Simulation summary

## CH3OH(ads) → CH2OH(ads) + H(ads) on Ru(10-15) at a CO precoverage of 8.9 nm⁻², 1.35 nm² surface supercell
RPBE//rev-vdW-DF2 results
remark: the barrier may be too high, as the path starts above the reactants' lowest state; the layer rearranges into a higher form than its reference, and a lower one may exist; the search may have missed a lower arrangement of the layer; any barrier to entering the layer is left out
TS energy vs. gas-phase reactant: 1.24 eV

## transfer of one iodine atom from CH3CH2I* to the surface, leaving C2H5*, on Mo(110) initially covered with 2.3 EtCp groups/nm², 1.75 nm² surface supercell
RPBE//rev-vdW-DF2 results
remark: the barrier may be too high, as the path starts above the reactants' lowest state; the barrier may be too low, as DFT didn't follow the whole path; any barrier to entering the layer is left out
TS energy vs. gas-phase reactant: 1.10 eV

## HI* dissociation into H* and I* on CH2CHCH2-covered Rh(111) (CH2CHCH2 coverage 3.0 nm⁻²), 1.01 nm² surface supercell
rev-vdW-DF2 results
remark: this method missed its lab check on clean surfaces' barriers; any barrier to entering the layer is left out; the saddle is mainly another motion than the bond's breaking
TS energy vs. gas-phase reactant: -0.51 eV

## NbCl5* dissociation into NbCl4* and Cl* on Si-terminated NbSi2(10-12) with 5.2 preadsorbed I atoms per nm², 1.53 nm² surface supercell
rev-vdW-DF2 results
remark: this method missed its lab check on clean surfaces' barriers; any barrier to entering the layer is left out; only an estimate, as no saddle converged
TS energy vs. gas-phase reactant: -0.53 eV

## CH3CH2OH* → CH3CHOH* + H* on Ir(111) at a MeCp precoverage of 1.9 nm⁻², 1.61 nm² surface supercell
RPBE//rev-vdW-DF2 results
remark: any barrier to entering the layer is left out
TS energy vs. gas-phase reactant: 1.05 eV

## the reaction SiCl3OCH(CH3)2* → CH3CH(CH3)O* + SiCl3* on Si/Ti-terminated C54-TiSi2(131) (axes a < b < c)
RPBE//rev-vdW-DF2 results
remark: the path may rise further; a lower path, on which other bonds change too, may exist; only an estimate, as no saddle converged; further bonds break past the saddle
TS energy vs. gas-phase reactant: 1.23 eV

## reaction Co(CH2CHCH2)(CO)3* → Co(CO)3* + CH2CHCH2* on Si-terminated CoSi2(111) whose surface already holds 5.4 CH3 per nm², 1.49 nm² surface supercell
r2SCAN+rVV10//rev-vdW-DF2 results
remark: the same calculation in rev-vdW-DF2 missed its lab check on clean surfaces' barriers; the barrier may be far too high, as the path may not begin at the reactant's lowest pose; the surface itself rearranges; a lower path may have been missed
TS energy vs. gas-phase reactant: 0.29 eV

## Ti(CH3)Cl3* dissociation to Ti(CH3)Cl2* + Cl* on the (110) face of Al-terminated Al3Ti carrying 7.1 CH3 per nm², 1.4 nm² surface supercell
rev-vdW-DF2 results
remark: this method missed its lab check on clean surfaces' barriers; the layer has a lower arrangement that the search missed; the surface itself rearranges; the layer rearranges into a higher form than its reference, and a lower one may exist; the search may have missed a lower arrangement of the layer; the layer is metastable; a lower path may have been missed; only an estimate, as no saddle converged
TS energy vs. gas-phase reactant: 1.23 eV

## reaction Al(CH3CH(CH2)CH3)3* → Al(CH3CH(CH2)CH3)2* + CH3CH(CH2)CH3* on Al-terminated RuAl(100) precovered with 1.9 Me-amd per nm², 1.61 nm² cell, Me-amd: N,N'-dimethylacetamidinate
r2SCAN+rVV10//rev-vdW-DF2 results
remark: the same calculation in rev-vdW-DF2 missed its lab check on clean surfaces' barriers; the barrier may be far too high, as the path may not begin at the reactant's lowest pose; the saddle has no imaginary mode on a rigid slab; any barrier to entering the layer is left out
TS energy vs. gas-phase reactant: -0.76 eV